clean Cu(111), Sc atom (bonded to H and 11 C, and to Cu of the surface) of intact adsorbed ScCp3, coverage 1.14 per nm²; RPBE ΔSCF on r2SCAN+rVV10 geometries (remark: not checked against measurements; partly dissociated, with a bond stretched by over 18%; less sure for a transition metal in a compound); core-level Sc 2p3/2 binding-energy shift (relative to Sc bonded to 15 C in gaseous ScCp3, after adding the adsorbate-free surface's work function) -1.52 eV
gaseous AlH2(NMe3), name: dihydrido(trimethylamine)aluminium; binary-encounter-Bethe (BEB) theory on G0W0 levels//ωB97X-D3(BJ) (remark: not checked against measurements); total electron-impact ionization cross section at 8 eV 0.587 Å²; total electron-impact ionization cross section at 10 eV 1.23 Å²; total electron-impact ionization cross section at 12 eV 2.20 Å²; total electron-impact ionization cross section at 15 eV 3.88 Å²; total electron-impact ionization cross section at 20 eV 7.34 Å²; total electron-impact ionization cross section at 30 eV 12.1 Å²
H3PO4 attack on an InCl2(H2O)-NHIn(OH)2(H2O) cluster representing InN with In–N bond rupture in aqueous medium, 3 further explicit waters, etchant at 1 mol/L, a path on which the metal first binds the new group; LC-ωPBE-D3(BJ)/SMD//B3LYP-D4 (remark: this method missed its lab check; includes the metal's uptake of water; the metal may hold too few waters; forms with a further bridge, which can be much lower, were left out); Gibbs energy of the reactant complex relative to the separated reactants (25 °C) -54.3 kJ/mol; Gibbs energy of the first transition state relative to the separated reactants (In-O forms, 25 °C) -49.4 kJ/mol; Gibbs energy of the first intermediate relative to the separated reactants (with the bond whole and a new group other than water on the metal, 25 °C) -72.5 kJ/mol; Gibbs energy of the second transition state relative to the separated reactants (In-O forms, 25 °C) -67.0 kJ/mol; Gibbs energy of the second intermediate relative to the separated reactants (with the bond whole and a new group other than water on the metal, 25 °C) -68.3 kJ/mol; Gibbs energy of the third transition state relative to the separated reactants (In-N breaks, In-O breaks and H transfer, 25 °C) -0.2 kJ/mol
the reaction Al(CH3)2ClF* → Al(CH3)2Cl* + F* on Al/Ru-terminated RuAl(110); harmonic transition-state theory on r2SCAN+rVV10//rev-vdW-DF2 (remark: the same calculation in rev-vdW-DF2 missed its lab check on barriers; only an estimate, as no saddle converged; the slab's lower magnetic state isn't used); log10 of the backward rate constant in s⁻¹ (300 °C, per site at unit coverages) 7.0
adsorbate-free monoclinic HfO2(001) surface, ordered monolayer of the thiol C11H25NS (R-SH → RS* + H*, R = 11-aminoundecyl, H* on a surface anion); r2SCAN+rVV10 on rev-vdW-DF2 geometries (remark: not checked against measurements; the surface may rebuild to a lower form; a small difference, which magnifies errors); reaction energy per added molecule (on going from 2.53 to 3.79 per nm², negative if favourable) -3.0 eV
polar orthorhombic (Pca21) Hf0.5Zr0.5O2 with Al on 6.25% of the cation sites and compensating vacancies on 1.56% of the O sites, (001) film at +1% biaxial strain, one quasi-random Hf15Zr15Al2O63 cell, uniform polarization reversal with the polar and spacer layers swapping roles; r2SCAN+rVV10; mean travel of the anions relative to the cations 0.427 Å; effective charge of an anion over its travel -1.92 e
niobium disilicide (space group P6_222, no. 180), interstitial Ni (Ni_i) diffusion; DFT (r2SCAN); Bader charge of Ni (in the lowest state) -2.09 e; magnetic moment of Ni (in the lowest state) 0 μB; relaxation volume (in the lowest state) 15.4 Å³; shortest Ni-Si distance (in the lowest state) 2.08 Å; shortest Ni-Nb distance (in the lowest state) 2.67 Å
the reaction WCl5(g) + 5/2 Al(CH3)3(g) → W(s) + 5/2 Al(CH3)Cl2(g) + 5/2 C2H6(g); CCSD(T) with measured sublimation enthalpies; reaction enthalpy at 298 K -7.04 eV
gaseous Mg2(thd)2(dmamp)2 in the saturated vapor over solid Mg2(thd)2(dmamp)2, molecular crystal, space group P-1, 1 formula unit per primitive cell; r2SCAN+rVV10//rev-vdW-DF2 (remark: the same calculation in rev-vdW-DF2 missed its lab check on differences between like compounds; melting and decomposition are ignored; a very soft mode may overstate the entropy and pressure); mole fraction (at the temperature where the vapor pressure is 1 Torr) 1
F-doped Zn2SnO4 (P4122), 3.12% F_O, 1.5×10²¹ cm⁻³, periodic array of neutral dopants, site beside 3 Zn and 1 Sn, at the undoped r2SCAN lattice, site symmetry 1, no spin-orbit coupling; LAK on r2SCAN geometries (remark: not checked against measurements; another form is close in energy, and other methods may prefer it); band velocity relative to the undoped band's (corrected for the array's band folding, at the Fermi surface) 0.99; spectral weight kept by the unfolded band (at the Fermi surface) 98 %; share of the band on F (at the Fermi surface) 1.2 %; share of the band on the replaced atom before doping (at the Fermi surface) 1.6 %
amorphous Ga-Zn oxide (Ga:Zn = 1:5), Zn atom (bonded to 4 O at 1.91 to 1.99 Å), defect-free, quenched sample 7; LAK on r2SCAN geometries (remark: such values missed their lab check; a learned potential made the glass); quadrupole coupling C_Q of ⁶⁷Zn 15.8 MHz
the gas-phase reaction Mo(MeCp)(CO)(NO) + Si(OH)(OSiH3)3 → MoH(OSi(OSiH3)3)(MeCp)(CO)(NO), second reactant: a molecular model of a lone silanol; surface modeled: silica; transition-state theory with Eckart tunneling on r2SCAN-D4//ωB97X-D3(BJ) (remark: not checked against measurements; overstated, as the saddle lies below the reactants); log10 of the rate constant in cm³ molecule⁻¹ s⁻¹ (100 °C, high-pressure limit) -10.7; log10 of the rate constant in cm³ molecule⁻¹ s⁻¹ (200 °C, high-pressure limit) -12.2; log10 of the rate constant in cm³ molecule⁻¹ s⁻¹ (300 °C, high-pressure limit) -13.1; log10 of the rate constant in cm³ molecule⁻¹ s⁻¹ (400 °C, high-pressure limit) -13.8